Formula, System, Method, Remark, Thermochemical threshold at 0 K [eV]
gas-phase dissociative ionization e⁻ + tBu-amd → (CH3)2CNC(CH3)NC(CH3)3 + CH3⁺ + 2 e⁻, "parent molecule: the neutral radical of the N,N'-di-tert-butylacetamidinato ligand", r²SCAN-D4//ωB97X-D3(BJ), not checked against measurements, 10.82
gas-phase dissociative ionization e⁻ + NiCp → Ni + Cp⁺ + 2 e⁻, -, ωB97M-V//ωB97X-D3(BJ), "not checked against measurements; unsure, as CCSD(T) disagrees", 11.25
reaction HNO(g) + e⁻ → NH(g) + O⁻(g), -, ωB97M-V//ωB97X-D3(BJ), not checked against measurements, 3.62
reaction TaHF2(g) + e⁻ → TaHF⁺(g) + F(g) + 2e⁻, -, r²SCAN-D4//ωB97X-D3(BJ), not checked against measurements; a ground state's spin is unsure, 14.55
the gas-phase dissociative ionization e⁻ + ZnMe(OtBu) → Zn(OtBu) + CH3⁺ + 2 e⁻, -, ωB97M-V//ωB97X-D3(BJ), not checked against measurements, 13.00
"e + PdO → Pd+ + O- + e (ion-pair production, gas phase)", -, PBE0-D3(BJ)//ωB97X-D3(BJ), "not checked against measurements; includes a large, rough spin-orbit shift", 9.31
neutral loss of CO on electron ionization of gaseous Mo(CO)5(PF3) (products: Mo(CO)4(PF3)⁺ + CO + 2 e⁻), -, B2GP-PLYP-D3(BJ)//ωB97X-D3(BJ), not checked against measurements, 10.26
gas-phase dissociative electron attachment e⁻ + ZnMe(StBu) → Zn(StBu) + CH3⁻, -, r²SCAN-D4//ωB97X-D3(BJ), not checked against measurements, 3.03
reaction PH(OH)(g) + e⁻ → P(OH)(g) + H⁻(g), -, ωB97M-V//ωB97X-D3(BJ), not checked against measurements, 2.38
gas-phase DEA reaction AsHCl2 + e⁻ → AsCl2⁻ + H, -, r²SCAN-D4//ωB97X-D3(BJ), not checked against measurements; a ground state's spin is unsure, 1.05
the gas-phase dissociative ionization e⁻ + SiH3(SH) → SiH2(SH)⁺ + H + 2 e⁻, -, PBE0-D3(BJ)//ωB97X-D3(BJ), not checked against measurements, 11.01
gas-phase dissociative electron attachment e⁻ + HiPr-fmd → CH3CHNHCHNCH(CH3)2⁻ + CH3, "parent molecule: N,N'-diisopropylformamidine", r²SCAN-D4//ωB97X-D3(BJ), not checked against measurements, 3.01